First-principles data

Compound; Symmetry; Theory; Bulk modulus [GPa]
RhNi2Y3Sb3; P3m1; r2SCAN meta-GGA; 100
FeV2; I4/mmm; r2SCAN meta-GGA; 133
ScI2Cl; C2/m; r²SCAN+rVV10; 13
LiMg4InO6; P4/nmm; r²SCAN+rVV10; 157
AlMg3NaTe5; P213; r²SCAN+rVV10; 29
Bi11Te10Se4Cl6; R-3m; r²SCAN+rVV10; 25
Cu3CsO2; P-3m1; r2SCAN meta-GGA; 21
In5AgSe8; F-43m; r²SCAN+rVV10; 63
Au2Ir3Nb; P-3m1; r2SCAN meta-GGA; 242
MoBiTlO5; P-1; r2SCAN meta-GGA; 20
Al2HgF6; Fd-3m; r2SCAN meta-GGA; 93
Be4CdTe5; I-4; r²SCAN+rVV10; 56
Ni2Tb2O7; Fd-3m; r2SCAN meta-GGA; 209
PdCsSe; C2/m; r2SCAN meta-GGA; 23
NbNaN2; C2/c; r2SCAN meta-GGA; 109
InRbTe2; C2/c; r²SCAN+rVV10; 19
Sc2CsSe3; P-3m1; r2SCAN meta-GGA; 52
NiMg2F6; P42/mnm; r2SCAN meta-GGA; 111
AgSb2Se6; P-31m; r²SCAN+rVV10; 59
TlAg3Mg4; P4/mmm; r2SCAN meta-GGA; 58
ZnBeSi2N4; I-4; r2SCAN meta-GGA; 225
WSnNaCs4O3F9; R3m; r2SCAN meta-GGA; 23
NaCl-type zirconium monoarsenide; -; r2SCAN meta-GGA; 126
WSi2O7; P4212; r2SCAN meta-GGA; 83